clean TiN(100) versus NH2/NH-terminated amorphous Si3N4 (4.3 and 4.3 nm⁻², respectively), initial uptake of tricarbonyl(trimethylenemethane)ruthenium after the inhibitor CF3COOH (100 Pa; a layer with a one-molecule gap in each cell wherever it stays), under 10 Pa of precursor
functional: transition-state theory on r²SCAN+rVV10 (no better than guessing on published processes)
remark: this method missed its lab check on sticking probabilities; first steps on ideal surfaces, not a film's selectivity; one patch of a glass that a learned potential made; the limits are for a further step that takes 1 s or no time; the slab has a lower form; this approach missed its lab check on selectivity; uptake on Si3N4 is rough; uptake on TiN(100) is rough
lower limit of the base-10 logarithm of the rate of uptake on TiN(100) relative to that on Si3N4 at 150 °C: -11.1
lower limit of the base-10 logarithm of the rate of uptake on TiN(100) relative to that on Si3N4 at 250 °C: -11.5
lower limit of the base-10 logarithm of the rate of uptake on TiN(100) relative to that on Si3N4 at 350 °C: -11.8
upper limit of the common logarithm of the ratio of the uptake rate on the (100) surface of TiN to that on Si3N4 at 150 °C: 7.3
upper limit of the common logarithm of the ratio of the uptake rate on the (100) surface of TiN to that on Si3N4 at 250 °C: 6.1
upper limit of the common logarithm of the ratio of the uptake rate on the (100) surface of TiN to that on Si3N4 at 350 °C: 4.8

non-crystalline InGaZnO4, O atom (bonded to 2 In and 1 Ga; 3.06 Å from the defect) at an O vacancy (charge 0; the missing O was bonded to 1 In and 2 Ga; nearest metals Ga at 1.6 Å, Ga at 1.8 Å, In at 2.3 Å, Zn at 2.9 Å and Zn at 3.0 Å)
functional: r²SCAN
remark: such values missed their lab check; a learned potential made the glass
¹⁷O C_Q: 4.32 MHz
asymmetry η_Q of the quadrupole coupling tensor: 0.82

amorphous In-Ga-Zn oxide (In:Ga:Zn = 3:1:1), Zn atom (bonded to 4 O; 3.29 Å from the defect) at an O vacancy (charge 0; the missing O was bonded to 1 In and 3 Zn; nearest metals In at 1.2 Å, Zn at 2.0 Å, Zn at 2.4 Å, Zn at 2.8 Å and Zn at 3.3 Å)
functional: r²SCAN
remark: not checked against measurements; a learned potential made the glass; with the core hole its sign may differ
initial-state Zn 1s binding energy relative to the average for zinc in the defect-free film: 0.15 eV
initial-state zinc 1s core-electron binding energy minus that of the same atom without the defect: 0.17 eV

transition state 2 of the Si(OSiH3)2F-OSiH3 + H2PO4⁻ reaction in aqueous solution (Si–O scission, cluster model of SiO2), 3 further explicit waters, etchant at 1 mol/L, associative path; at this point: Si-O breaks and H transfer
functional: ωB97M-V/SMD//B3LYP-D4
Wiberg bond order (WBO) of the silicon–oxygen bond to the leaving group: 0.40
IAO partial charge of the central Si: 1.91 e
leaving O atom charge (IAO): -0.90 e

hcp Ru(11-20) with an O coverage of 16.3 atoms/nm², randomly deposited and annealed, averaged over 2 configurations, surface cell area 80 Å²
functional: r²SCAN
average interfacial Ru-O bond length (added atoms to substrate): 2.00 angstrom

otherwise H-passivated (110) surface of Ge, band of the umbrella of SiH3 bonded to Ge (one mode per cell) at the reacting site before the step SiH3* → SiH* + H2(g) (at two bonded surface atoms (Ge-SiH3 and Ge-H)), lateral cell size 1.4 nm²
functional: r²SCAN+rVV10
harmonic frequency ω: 857 1/cm
vibrational wavenumber in the harmonic approximation with hydrogen exchanged for deuterium: 634 1/cm

amorphous indium gallium zinc oxide with an atomic ratio of In:Ga:Zn = 1:3:6, Zn atom (bonded to 4 O; 3.19 Å from the defect) at interstitial H (charge +1; as a hydroxyl; nearest metals Zn at 2.5 Å, In at 2.5 Å, Zn at 2.8 Å, In at 2.8 Å and Zn at 2.8 Å)
functional: LAK on r²SCAN geometries
remark: such values missed their lab check; a learned potential made the glass
C_Q(⁶⁷Zn): -15.0 MHz

SiHOH* → OH* + SiH* on Mo(110)
functional: harmonic transition-state theory on optB88-vdW//rev-vdW-DF2
remark: the same calculation in rev-vdW-DF2 missed its lab check on barriers
log10(k_f/s⁻¹) at 200 °C: 6.0
log10(k_f/s⁻¹) at 300 °C: 7.0
log10(k_f/s⁻¹) at 400 °C: 7.8
common logarithm of the rate constant of the back reaction in s⁻¹ per site, at 300 °C and unit coverages: 4.8

Sr–Ta pair (neutral atoms, isolated), lowest-energy state found, ratio of the interatomic potential to the unscreened nuclear repulsion
functional: scalar-relativistic r²SCAN
remark: not checked against measurements; lacks spin-orbit coupling, which matters here
screening function φ(1.1 Å): 0.00397
screening function φ(1.2 Å): 0.00282
screening function φ(1.3 Å): 0.00200
screening function φ(1.4 Å): 0.00142
screening function φ(1.5 Å): 0.00101
screening function φ(1.6 Å): 0.000700

shorted capacitor of polar (Pca21) Hf0.5Zr0.5O2 (001) on W(110) and under Mo(110), 8 cation planes thick, ordered alloy, bcc W and bcc Mo strained to fit the film, abrupt single-domain model, polarization counted from cubic fluorite
functional: TASK on r²SCAN+rVV10 geometries
remark: not checked against measurements; sensitive to the k-mesh
interface-averaged electron Schottky barrier in the up-polarized state minus that in the down-polarized state: -0.31 eV

gaseous Hf(NMe2)3(OEt), name: tris(dimethylamido)(ethoxo)hafnium
functional: ωB97M-V without VV10//ωB97X-D3(BJ)
electric dipole moment: 0.56 D

wurtzite GaN with Ca on 25% of the cation sites and Si on 25% of the cation sites, stress-free, one quasi-random Ga24Ca12Si12N48 cell, lowest unconstrained path found for polarization reversal in 48 formula units
functional: HSE06 on r²SCAN+rVV10 geometries
remark: not checked against measurements
polarization switching barrier: 51.9 meV per formula unit

hydroxylated monoclinic HfO2(-111), with 2.3 terminal OH and 2.3 bridging OH per nm², Hf atom (in C8H13HfO; bonded to O and 6 C, and to 2 O of the surface) of the adsorbed product of the step O-H* + Hf(MeCp)2Me(OMe) → O-Hf(MeCp)Me(OMe)* + MeCpH, coverage 0.76 per nm²
functional: PBEsol ΔSCF on r²SCAN+rVV10 geometries
remark: its lab check passed, but had no case like this; the product may have lower forms; less sure for a transition metal in a compound
ΔE_B(Hf 4f7/2) relative to the substrate line: -0.25 eV

an isolated pair of neutral Ca and Fe atoms, lowest electronic state found, head-on collision, by centre-of-mass energy
functional: scalar-relativistic CCSD(T)
remark: not checked against measurements; less sure, as one determinant describes the pair poorly
distance of closest approach r_0 at E = 3 eV: 1.731 angstrom

bare (100) face of TiN, reaction Ru(dmbd)(CO)3 → Ru(CO)3* + dmbd* (Ru(dmbd)(CO)3 = tricarbonyl(2,3-dimethylbutadiene)ruthenium) at a full inhibitor layer of butanethiol (bound by BuSH → C4H9S* + ½ H2; 5.6 per nm²), less one molecule per cell,, lateral cell area: 1.78 nm²
functional: rev-vdW-DF2//r²SCAN+rVV10
remark: not checked against measurements; from a constrained structure, not a true saddle; the inhibitors move aside, over an unknown barrier; the reference layer relaxed to a lower form
ΔE_TS (vs. separated reactants): 4.69 eV
shift of the transition-state energy by the inhibitor, inhibited less uninhibited surface, each at its best site: 5.18 eV

gas-phase reaction Ti(MeCp)(OtBu)3 → Ti(MeCp)(OtBu)2 + OtBu
functional: a collision-limit estimate on ωB97M(2)//PBE0-D3(BJ)
remark: not checked against measurements
maximum possible log10 k∞ at 200 °C, k∞ in s⁻¹: -20.1
maximum possible log10 k∞ at 300 °C, k∞ in s⁻¹: -12.9
maximum possible log10 k∞ at 400 °C, k∞ in s⁻¹: -7.8